DFT results

compound; case; theory; remark; energy relative to adsorbed H [eV]
hydrogen interstitial in the subsurface region of W(100); H areal density 1.2 nm⁻², energetically preferred site between 2.15 and 4.3 Å deep; rev-vdW-DF2; this method missed its lab check on pure metals; 1.71
subsurface interstitial H under the Al/Ru-terminated RuAl(110) surface; the most weakly bound atom of an adsorbed layer of 10.5 H atoms/nm² (8 per cell), with the others left on the surface, most stable site 2.15 to 4.3 Å deep; r²SCAN+rVV10 on rescaled rev-vdW-DF2 geometries; "the same calculation in rev-vdW-DF2 missed its lab check on pure metals; the slab may have a lower magnetic state"; 0.93